DFT results

| compound | space group | functional | remark | ΔE_f [eV/atom] |
|---|---|---|---|---|
| cesium sodium indium bromide (Cs2NaInBr4) | P2/m, monoclinic | AM05 | - | -1.43 |
| RbNaMg2As2 | P4mm | WC | doubtful: it includes the strain energy of another functional's geometry | -0.63 |
| PtCuAl2 intermetallic | P-6m2, hexagonal | PBEsol | - | -0.44 |
| hafnium gallium nitride (Hf2GaN) | P6_3/mmc, hexagonal | HSE06 | - | -1.17 |
| sodium molybdenum bromide (Na2MoBr6) | R-3, rhombohedral | r2SCAN+rVV10 | - | -1.36 |
| TiRuGa | Imma | LDA | doubtful: it includes the strain energy of another functional's geometry | -0.37 |
| indium arsenide (In3As2) | R-3m, rhombohedral | r2SCAN+D3(BJ)+SOC | - | -0.18 |
| ZrIn6 intermetallic | Fm-3m, cubic | HSE06 | - | -0.14 |
| NiAuBi3 intermetallic | P2_1/m, monoclinic | MACE-MPA-0 (machine-learned potential) | - | -0.06 |
| Sc3Bi2Se | Immm | MACE-MPA-0 (machine-learned potential) | - | -0.96 |
| Zr2TiCu intermetallic | P4/mmm, tetragonal | r2SCAN | - | -0.07 |
| ZnSnBi2 | I-42d | HSE06 | doubtful: it includes the strain energy of another functional's geometry | 0.03 |
| ordered CdSiP1.5As0.5 | C2, monoclinic | HSE06 | - | -0.26 |
| ordered In0.75Ga0.25P0.5As0.5 | Cm, monoclinic | rSCAN | doubtful: it includes the strain energy of another functional's geometry | -0.39 |
| YZr3 intermetallic | P-6m2, hexagonal | LDA | - | 0.05 |
| SnTiSe2Te2 | P3m1 | r2SCAN+D3(BJ) | - | -0.63 |
| yttrium aluminum silicide (YAlSi) | P-62m, hexagonal | SG4 | - | -0.66 |
| potassium gallium selenide (KGaSe2) | I4/mcm, tetragonal | vdW-DF | doubtful: it includes the strain energy of another functional's geometry | -1.03 |
| CuGeAsTe | R3m | PBEsol | - | 0.00 |
| ordered Na0.5K0.5Br | Fm-3m, cubic | LAK | - | -1.89 |
| InAl3P2Sb2 | C2 | PBEsol+D3(BJ) | doubtful: it includes the strain energy of another functional's geometry | -0.20 |
| delafossite CuO2Y | R-3m, rhombohedral | SCAN+rVV10 | - | -2.69 |
| rubidium niobium manganese fluoride (Rb2NbMnF6) | Fm-3m, cubic | HSE06 | - | -2.72 |
| PdCu2Sn2 intermetallic | P-6m2, hexagonal | PBEsol | - | -0.14 |